A Mg–vacancy defect pair (MgGa–VP) in zinc-blende GaP (space group F-43m, cubic) (charge 0, atom: P with 3 Ga at 2.33 to 2.34 Å and 1 Mg at 2.49 Å, 2.5 Å from the defect) was studied in r²SCAN (remark: the vacancy's electrons may be shared out unevenly), where its Bader charge of P (ground state) equals -1.04 e and its change in the Bader charge of P (from the perfect crystal) equals -0.24 e.
Within r²SCAN, Ge on the N site (GeN) in Ta4N5 (space group I4/m, tetragonal) (the lowest of the inequivalent sites, rich limits set by the pure elements or spontaneous vacancies, ignoring other compounds) (remark: not checked against measurements) is found to have a solution energy (Ta-rich, Ge from bulk Ge) of 3.40 eV and a solution energy (N-rich, Ge from bulk Ge) of 4.97 eV.
Within r²SCAN, Si_C substitutional defect at a 90° Shockley partial with C core in SiC (space group F-43m, cubic) (Burgers vector 1/6⟨112⟩, line along ⟨110⟩, glide plane (111), core structure: glide set, with the double-period reconstruction, one defect per 12.3 Å of line) (remark: this method missed its lab check in Si) is found to have a binding energy to the dislocation (positive if they attract, Fermi level 0.52 eV above the valence band) of 3.10 eV and a binding energy to the dislocation (positive if they attract, Fermi level 1.72 eV above the valence band) of 3.10 eV.
Within r2SCAN+rVV10, the band of the bend of OH bonded to Ga and In (the highest in wavenumber of 4 such; one mode per cell) at the reacting site before the step O-H* + MoO2Cl2 → O-MoO2Cl* + HCl on amorphous InGaZnO4 surface with 6.9 OH groups per nm² (1.2 nm² cell) (remark: such values missed their lab check in r2SCAN+rVV10; one small patch, and a learned potential made the glass) is found to have a harmonic wavenumber of 1052 cm-1 and a harmonic wavenumber with D in place of H of 778 cm-1.
Within DD-RSH-CAM, C on the In site (CIn) in ordered In0.5Al0.5P (space group P-4m2, tetragonal) (remark: a charge may not be stable; this method missed its lab check on levels) is found to have an emission width at 300 K (hole capture at charge 0) of 0.52 eV.
Al(CH3)2Cl(ads) → Al(CH3)2(ads) + Cl(ads) on Al3Ti(110) (Al termination, Br precoverage 8.6 nm⁻²) (1.4 nm² cell) was studied in optB88-vdW//rev-vdW-DF2 (remark: the same calculation in rev-vdW-DF2 missed its lab check on clean surfaces' barriers; the surface itself rearranges; the layer rearranges into a lower form than its reference; the layer has a lower arrangement that the search missed; counts from the reactant's rearranged layer; the top may be too high, as its layer is in a higher form than the reactant's; may include a further rebuilding of the surface), where its activation barrier from the adsorbed reactant equals 1.43 eV.
Within DD-PBE0 on HSE06 geometries, Be on Ga's site next to C on O's site in β-Ga2O3 (space group C2/m) (charge 0, spin 1/2, on the Ga site with 4 O at a mean 1.84 Å and the O site with 3 Ga at a mean 1.87 Å, about C1 symmetry, nucleus: Ga with 3 O at 1.83 to 1.89 Å and 1 C at 1.96 Å, 1.96 Å from the atom with the most spin) (remark: this charge is never the stable one) is found to have a quadrupole coupling eQVzz/h of ⁶⁹Ga of -40.8 MHz and a net spin on the atom (in its Voronoi cell) of 0.017 electrons.
Pt on the In site (PtIn) in ordered In0.25Al0.75As (space group P-43m, cubic) (an ordered alloy) was studied in HSE (remark: a charge may not be stable), where its lowest stable charge equals -3 e.
Within rev-vdW-DF2, the reaction (CH3)2NNH2* → CH3N(CH2)NH2* + H* on Mo(110) precovered with 2.3 (EtCp) per nm² (1.75 nm² cell) is found to have a C-H distance in the transition state (breaking bond) of 1.43 Å, a magnitude of the transition state's imaginary frequency (rigid slab) of 1025 cm-1, a net Bader charge on the adsorbate in the transition state of -0.30 e and a zero-point correction to the forward barrier of -0.14 eV.
Within ωB97M-V/SMD//B3LYP-D4 with 12 explicit outer waters, the exchange equilibrium [TiO(OH)4]^2- + C9H7NO <=> [TiO(C9H6NO)(OH)3]^2- + H2O in aqueous medium (ligand, in any protonation state: 8-hydroxyquinolinate) (remark: not checked against measurements, and ωB97M-V/SMD's mean absolute error on binding constants is 2.5 log units) is found to have a log10 of the equilibrium constant at 25 °C of 8.3 and a standard Gibbs energy of reaction at 25 °C of -47.6 kJ/mol.
Within rev-vdW-DF2, AlCpCl2 adsorbed on Al-terminated D023-ZrAl3(110) is found to have a zero-point energy change on adsorption of -0.02 eV, a net Bader charge on the adsorbate of -1.32 e, a work function change on adsorption (one adsorbate per 1.47 nm²) of -0.06 eV and a highest harmonic wavenumber of the adsorbate of 3130 cm-1.
Cd on the Ti site (CdTi) in TiSi2 (space group Cmcm, orthorhombic) (rich limits set by the pure elements or spontaneous vacancies, ignoring other compounds) was studied in r²SCAN (remark: not checked against measurements), where its solution energy (Ti-rich, Cd from bulk Cd) equals 5.18 eV and its solution energy (Si-rich, Cd from bulk Cd) equals 3.77 eV.
Within binary-encounter-Bethe (BEB) theory on G0W0 levels//ωB97X-D3(BJ), gaseous CoH(CO) (name: carbonylhydridocobalt) (remark: not checked against measurements) is found to have a total electron-impact ionization cross section at 10 eV of 0.151 Å², a total electron-impact ionization cross section at 12 eV of 0.725 Å², a total electron-impact ionization cross section at 15 eV of 1.58 Å², a total electron-impact ionization cross section at 20 eV of 2.94 Å², a total electron-impact ionization cross section at 30 eV of 5.06 Å² and a total electron-impact ionization cross section at 50 eV of 6.94 Å².
Mo at an interstitial site (Mo_i) in zircon-type ZrSiO4 was studied in r2SCAN with HSE06 band edges (remark: a lower state may be missing; a further charge may be stable), where its highest stable charge equals 6 e and its lowest stable charge equals -2 e.
the reactant complex of the gas-phase ligand exchange Pt(CH3)3Cp + AlCl3 → Pt(CH3)3Cl + AlCpCl2 (singlet) was studied in ωB97X-D3(BJ), where its Al-C distance (bond that the reaction forms) equals 2.20 Å and its Al-C Mayer bond order (bond that the reaction forms) equals 0.52.
An O atom (bonded to 3 Ga and 1 Zn; 2.58 Å from the defect) at an O vacancy holding one H (charge +1; as H on metal; the missing O was bonded to 3 Ga; nearest metals Ga at 1.7 Å, Ga at 2.1 Å, Ga at 3.0 Å, Ga at 3.0 Å and Zn at 3.1 Å) in amorphous GaZnO_x (Ga/Zn = 2/1) was studied in r²SCAN (remark: not checked against measurements; a learned potential made the glass; without the cell's charged background, about 0.2 eV higher per unit of positive charge; with the core hole its sign may differ), where its initial-state O 1s binding-energy shift (relative to its element's mean in the defect-free film) equals 0.24 eV and its initial-state O 1s binding-energy shift (relative to the same atom without the defect) equals 0.12 eV.
Si on C's site (charge +4; 2.4 Å into the 4H-SiC from the interface; nearest its centre are Si at 0.0 Å, C at 1.9 Å and C at 1.9 Å) in a stack of SiO2 on 4H-SiC(11-20) was studied in PBEsol on HSE06 geometries (remark: atoms' shifts narrowly missed their lab check; one small model of the interface; includes a wider rearrangement of the stack; atoms move off their sites), where its initial-state C 1s binding-energy shift caused by the defect (one atom 1.9 Å from the defect's centre, the 3rd highest in value of 3 sorts there) equals 0.54 eV, its initial-state C 1s binding-energy shift caused by the defect (one atom 1.9 Å from the defect's centre, the 2nd highest in value of 3 sorts there) equals 1.64 eV, its initial-state C 1s binding-energy shift caused by the defect (one atom 1.9 Å from the defect's centre, the highest in value of 3 sorts there) equals 1.87 eV, its initial-state Si 2p binding-energy shift caused by the defect (one atom 2.9 Å from the defect's centre) equals 3.42 eV, its initial-state Si 2p binding-energy shift caused by the defect (one atom 3.0 Å from the defect's centre) equals 1.52 eV and its initial-state Si 2p binding-energy shift caused by the defect (one atom 3.1 Å from the defect's centre, the 7th highest in value of 7 sorts there) equals 1.17 eV.
Within ωB97M-V/C-PCM//B3LYP-D4, the splitting of the germanium model compound GeH2(GeH3)-GeH3 at the Ge-Ge bond by the OH⁻ anion in water (2 further explicit waters, etchant at 1 mol/L, direct path with no adduct) (remark: this method missed its lab check; no saddle was found, so a constrained structure stands in for it) is found to have a Gibbs energy of the first transition state relative to the separated reactants (Ge-O forms, Ge-Ge breaks and H transfer, 25 °C) of 70.6 kJ/mol.
Within ωB97M-V/SMD//B3LYP-D4 with 12 explicit outer waters, the dication [Rh(CH3N5)(OH)(H2O)4]²⁺ in water (octahedral, singlet, ligand bound by 1 ring N, protonated at ring N; ligand, in any protonation state: 5-aminotetrazolate) is found to have a total intrinsic atomic orbital charge on the outer waters of 0.65 e.
The reaction Si-H* + AlCl3 → Si-AlCl2* + HCl (ligand exchange on a hydrogen-ended surface) on H/Si0.5Ge0.5(100)-(2×1) with 1 H on every dimer atom (1.22 nm² cell) was studied in transition-state theory on ωB97M-V//r2SCAN+rVV10 (remark: not checked against measurements; one random arrangement of the alloy; the products lie above the transition state), where its log10 of the rate of crossing the barrier in s⁻¹ (from the gas at 1 Torr, per free site, 100 °C) equals -10.1, its log10 of the rate of crossing the barrier in s⁻¹ (from the gas at 1 Torr, per free site, 200 °C) equals -7.6, its log10 of the rate of crossing the barrier in s⁻¹ (from the gas at 1 Torr, per free site, 300 °C) equals -5.9, its log10 of the rate of crossing the barrier in s⁻¹ (from the gas at 1 Torr, per free site, 400 °C) equals -4.7, its log10 of the rate constant of crossing the barrier in s⁻¹ (from the adsorbed state, 100 °C) equals -9.3 and its log10 of the rate constant of crossing the barrier in s⁻¹ (from the adsorbed state, 200 °C) equals -4.6.
An ordered monolayer of the alcohol C4H10O (R-OH → RO* + ½ H2, R = butyl) on bare TiN(100) (4.48 molecules per nm², 2 per cell) was studied in r2SCAN+rVV10 on rev-vdW-DF2 geometries (remark: not checked against measurements), where its reaction energy per molecule (from the uncoated surface and the gas, negative if favourable) equals -1.75 eV and its work function of the uncoated surface equals 2.79 eV.
Within r²SCAN, an O atom (bonded to 2 In and 1 Zn; 3.99 Å from the defect) at an O vacancy holding one H (charge -1; as H on metal; the missing O was bonded to 1 In, 1 Ga and 1 Zn; nearest metals Ga at 1.5 Å, Zn at 1.9 Å, In at 2.0 Å, Zn at 3.4 Å and Zn at 3.7 Å) in amorphous In-Ga-Zn oxide (In:Ga:Zn = 2:1:2) (remark: such values missed their lab check; a learned potential made the glass; it may ionize in a larger cell; metals trap two of the electrons, and in HSE06 such forms are almost never as stable as charge +1) is found to have a quadrupole coupling C_Q of ¹⁷O of 4.90 MHz and a field-gradient asymmetry η of 0.77.
Within HSE06 on r2SCAN geometries, an O atom (bonded to 2 In and 2 Ga at 1.87 to 2.38 Å) in amorphous In-Ga-Zn oxide (In:Ga:Zn = 1:2:1) (defect-free, quenched sample 5) (remark: such values missed their lab check; a learned potential made the glass) is found to have a quadrupole coupling C_Q of ¹⁷O of 2.66 MHz.
Cl_i defect in amorphous In-Ga-Zn oxide, cation ratio In:Ga:Zn = 1:4:1 (at a site where it rests at charge -1 as a chloride ion, with Cl bonded to Zn at 2.24 Å, Zn at 2.50 Å, Fermi level at the conduction band minimum, against ½Cl2) was studied in DD-PBE0 (remark: a learned potential made the glass; not checked against measurements; one site in one model), where its formation energy (charge -1) equals -2.31 eV.
a W vacancy near the interface of h-BN on monolayer WSe2 (3.2 Å into the monolayer WSe2 from interface 2, at a site bonded to 6 Se, Fermi level at the VBM of monolayer WSe2, against bcc W) was studied in HSE06+D3(BJ) (remark: one site in one model; includes a wider rearrangement of the stack; the carrier is trapped on other atoms nearby; not converged with the cell's size; a hybrid's energy for a metal is a doubtful reference; not checked against measurements), where its formation energy (charge -1) equals 6.81 eV, its formation energy (charge -2) equals 8.03 eV and its formation energy (charge -3) equals 9.92 eV.
a short-circuited Al(111)/Hf0.5Zr0.5O2(001)/Al(111) capacitor with a polar Pca2_1 film (8 cation planes thick, ordered alloy, fcc Al strained to fit the film, abrupt single-domain model, polarization counted from cubic fluorite) was studied in PBEsol in Quantum ESPRESSO on r2SCAN+rVV10 geometries (remark: not checked against measurements; the electrode is strained by up to 6.9%), where its out-of-plane electric field in the film (negative if it opposes the polarization) equals 1.0 MV/cm.
Within HISS, interstitial H near the interface of pseudomorphic Al0.5Ga0.5N on GaN(0001) (2.7 Å into the GaN from interface 1, the Ga face, (0001), of GaN against Al0.5Ga0.5N, bonded to 1 N at charge +1, bonded to 3 Ga at charge -1) (remark: one site in one model; one charge is only metastable; its depth differs with its charge; the same calculation in HSE06 missed its lab check) is found to have a transition level above valence band of GaN (+1/0) of 4.34 eV.
Within r2SCAN on HSE06 geometries, Ge on Y's site next to Ge on Y's site in cubic Y2O3 (space group Ia-3) (charge +1, spin 1/2, on the Y site with 6 O at a mean 2.28 Å and the Y site with 6 O at a mean 2.28 Å, about C1 symmetry, nucleus: O with 3 Y at 2.17 to 2.23 Å, 2.6 Å from the atom with the most spin) (remark: this charge is never the stable one; in a test radical the isotropic part was over 25% off the all-electron value) is found to have an isotropic ¹⁷O hyperfine coupling a of -47.2 MHz and an axial ¹⁷O hyperfine coupling b (A∥ = a + 2b) of -10.9 MHz.
Within r²SCAN, a Si–vacancy defect pair (SiLa–VO) in hexagonal La2O3 (space group P-3m1, trigonal) (charge +2, at a 6-fold site of O, C1 but nearly Cs symmetry, local vibrational mode: the 4th highest of 4) (remark: its lab check passed, but had no case like this) is found to have an isotope shift of the harmonic wavenumber (³⁰Si in place of ²⁸Si at the defect's Si) of -9.2 cm-1.
Within r²SCAN, a Ga atom (bonded to 4 O; 2.98 Å from the defect) at interstitial H (charge -1; as H on metal; nearest metals Ga at 1.7 Å, Ga at 1.8 Å, Ga at 2.8 Å, Ga at 3.0 Å and Ga at 3.6 Å) in amorphous GaZnO_x (Ga/Zn = 5/1) (remark: such values missed their lab check; a learned potential made the glass; usually not the lowest form at this charge; includes a lasting rearrangement of the glass) is found to have a quadrupole coupling C_Q of ⁷¹Ga of -12.8 MHz and a field-gradient asymmetry η of 0.71.
Within r²SCAN, an In atom (bonded to 5 O; 3.89 Å from the defect) at interstitial H (charge -1; as H on metal; nearest metals Zn at 1.9 Å, Ga at 2.0 Å, In at 2.1 Å, In at 3.1 Å and In at 3.1 Å) in a-In–Ga–Zn–O with cation ratio In:Ga:Zn = 10:1:1 (remark: such values missed their lab check, which had only other elements; a learned potential made the glass; usually not the lowest form at this charge) is found to have a quadrupole coupling C_Q of ¹¹⁵In of -154 MHz and a field-gradient asymmetry η of 0.85.
CHOH* → CH* + OH* on CH3C-precovered Ir(111) (5.8 CH3C/nm²) (1.03 nm² cell) was studied in RPBE//rev-vdW-DF2, where its activation barrier from the adsorbed reactant equals 0.75 eV, its reverse activation barrier from the separately adsorbed products equals 0.79 eV and its energy of the transition state less that on the clean surface, both relative to the gas equals 0.58 eV.